Formula & Case & Method & Remark & Adsorption energy with surface reaction, referenced to the gas-phase molecule (exothermic negative) [eV] \\
\hline
SiCl4 adsorbed on bare Ru(10-10) & coverage 1.09 per nm², reacted: split into SiCl2 (on Ru) and 2 × Cl (on Ru), 2 Si-Cl bonds opened & rev-vdW-DF2 & the same calculation in r2SCAN+rVV10 missed its lab check; other products may be lower & -4.26 \\
BF3 on dehydrated amorphous SiO2 with strained, exposed Si and 1.4 free OH/nm² & coverage 0.69 per nm², reacted: split into BF2 (on O) and F (on Si), 1 B-F bond opened & r2SCAN+rVV10 & this method missed its lab check; one small patch, and a learned potential made the glass; the surface is metastable, as it has a lower form; other products may be lower & -3.40 \\
SiH2Cl2 adsorbed on fluorinated wurtzite ZnO(10-10), with 11.9 F per nm² & coverage 0.75 per nm², reacted: split into SiH2FCl (with F from the surface, unbound) and Cl (on Zn), 1 Si-Cl bond opened & RPBE-D3//r2SCAN+rVV10 & not checked against measurements; the surface is metastable, as it has a lower form; other products may be lower & -1.15 \\
SiF4 adsorbed on bare Si0.5Ge0.5(100), with buckled dimers (p(2×2)) & coverage 0.82 per nm², reacted: split into SiF3 (on Ge) and F (on Si), 1 Si-F bond opened & r2SCAN+rVV10 & this method missed its lab check; one random arrangement of the alloy; other products may be lower & -1.47 \\
SiH2 on Si(111) terminated by one H atom per surface Si atom & coverage 0.87 per nm², reacted: SiH3 (with H from the surface, on Si) & ωB97M-V//r2SCAN+rVV10 & not checked against measurements & -2.71 \\
Zr(NEtMe)4 adsorbed on hydroxylated anatase TiO2(001), with 4.7 terminal OH per nm² & coverage 0.39 per nm², reacted: ZrC12H34N4 (with H2 from the surface, on O) & RPBE-D3//r2SCAN+rVV10 & not checked against measurements; the real surface's reconstruction is left out; other products may be lower & -3.29 \\
SiMe3Cl adsorbed on aminated monoclinic HfO2(001), with 3.8 bridging NH2 and 3.8 bridging OH per nm² & coverage 0.95 per nm², reacted: split into SiC3H9 (on N) and Cl (on Hf), 1 Si-Cl bond opened & HSE06-D3//r2SCAN+rVV10 & not checked against measurements; the surface is metastable, as it has a lower form; other products may be lower & -1.26 \\
OH adsorbed on hydroxylated α-Al2O3(0001), with 15.3 bridging OH per nm² & coverage 0.73 per nm², reacted: OH2 (with H from the surface, unbound) & r2SCAN+rVV10 & not checked against measurements; other products may be lower & -1.02 \\
MoCl5 adsorbed on bare NiSi(010), in the setting Pnma, whose b is the shortest axis & coverage 0.89 per nm², reacted: split into MoCl4 (on Ni and Si) and Cl (on Si), 1 Mo-Cl bond opened & vdW-DF2 & not checked against measurements; the thin slab distorts; the surface is metastable, as it has a lower form; other products may be lower & -2.96 \\
trisilylamine adsorbed on bare Ge(100), with buckled dimers (p(2×2)) & coverage 0.78 per nm², reacted: split into Si3NH8 (on Ge) and H (on Ge), 1 Si-H bond opened & r2SCAN+rVV10 & this method missed its lab check; other products may be lower & -2.01 \\
dicobalt hexacarbonyl tert-butylacetylene adsorbed on bare Ir(111) & coverage 0.63 per nm², reacted: split into Co2C10H9O4 (on Ir), 2 × CO (on Ir) and H (on Ir), 1 C-H and 2 Co-C bonds opened & vdW-DF2 & the same calculation in r2SCAN+rVV10 missed its lab check; other products may be lower & -3.51 \\
acetylacetone (enol) adsorbed on hydroxylated β-Ga2O3(010), with 5.8 terminal OH and 5.8 bridging OH per nm² & coverage 0.73 per nm², reacted: split into C5H7O2 (on Ga) and H (on O), 1 O-H bond opened & RPBE-D3//r2SCAN+rVV10 & not checked against measurements; other products may be lower & -0.96 \\
HCl precursor or reactant on an unpassivated β-Si3N4(0001) surface & coverage 0.67 per nm², reacted: split into Cl (on Si) and H (on N), 1 Cl-H bond opened & ωB97M-V//r2SCAN+rVV10 & not checked against measurements; the surface is metastable, as it has a lower form; other products may be lower & -3.65 \\
B2H6 adsorption on clean Ia-3 In2O3(111) & coverage 0.56 per nm², reacted: split into 2 × BH2 (on O) and H2 (unbound), 4 B-H bonds opened and 1 H-H bond formed & rev-vdW-DF2//r2SCAN+rVV10 & not checked against measurements; electrons probably enter the slab's conduction band, so it's sensitive to the cell and method; other products may be lower & -2.47 \\
hexafluoroacetylacetone (enol) adsorbed on amorphous Si2N2O with 1.7 NH2, 3.4 OH and 3.4 NH per nm² & coverage 0.85 per nm², reacted: split into C5HO2F6 (unbound) and H (on N), 1 O-H bond opened & RPBE-D3//r2SCAN+rVV10 & not checked against measurements; one small patch, and a learned potential made the glass; the surface is metastable, as it has a lower form; other products may be lower & -0.93 \\